{"compound": "reaction of the OH⁻ anion with TaO(OH)₂–OTaO(OH)₂ (model compound for Ta₂O₅) that cleaves the Ta–O linkage in water", "system": "extra explicit H2O: 3, etchant: 1 mol/L, reaction type: hydrolysis", "method": "ωB97M-V/SMD//B3LYP-D4", "remark": "this method missed its lab check; includes the metal's uptake of water; the metal may hold too few waters; forms with a further bridge, which can be much lower, were left out", "ΔE_el(separated reactants → reactant complex) [kJ/mol]": -223.9, "transition-state electronic energy for Ta–O bond cleavage relative to separated reactants [kJ/mol]": -172.8, "relative electronic energy of the product complex (separated reactants set to zero) [kJ/mol]": -178.2}
{"compound": "near-interface O vacancy in Al₂O₃/Al₀.₂₅Ga₀.₇₅N(0001)", "system": "0.8 Å into the amorphous Al2O3 from interface 1, the Ga face, (0001), of Al0.25Ga0.75N against Al2O3, at a site bonded to 2 Al + 1 Ga, Fermi level at the VBM of Al0.25Ga0.75N, against O2 molecules", "method": "HSE06 hybrid DFT", "remark": "one site in one model; a lower structure may be missing; not checked against measurements", "formation energy for a defect charge of +2 [eV]": 0.89}
{"compound": "ZnSnO₃ with an amorphous structure", "system": "reaction Sn-O + H2 → Sn-H + H-O of one molecule with one Sn-O bond, local environment of one typical 2 Å bond: 5 O around the attacked Sn, 2 Sn and 1 Zn around the leaving O, whose remaining bonds make 126° and 132° with that bond", "method": "r2SCAN+rVV10", "remark": "a learned potential made the glass", "ΔZPE of the pre-reaction complex (vs. free molecule + bare glass) [eV]": 0.15}
{"compound": "Si-site Cl at the coincidence heterointerface of CoSi₂(111) and cubic (3C) SiC(111) with both surfaces terminated by Si", "system": "most compressed Si site substituted (one solute per 1.10 nm²), 9:13 commensurate cells, misorientation 13.9°, SiC strains 1.5% and 1.5%", "method": "r2SCAN meta-GGA", "remark": "not checked against measurements; an idealized interface, with no sites tried inside the SiC", "segregation energy E_seg (zero: solute substituting in bulk CoSi₂, negative: bound) [eV]": 0.48}